First-principles data

Calculations on PdCoLa4 in C2/c with r2SCAN yield a field gradient Vzz (Co) of -7.10 ×10²¹ V/m², a field gradient's asymmetry (Co) of 0.20, a quadrupole coupling size (Co) of 72.1 MHz, a highest NQR line (Co) of 15.4 MHz, a field gradient Vzz (Pd) of 12.5 ×10²¹ V/m² and a field gradient's asymmetry (Pd) of 0.66.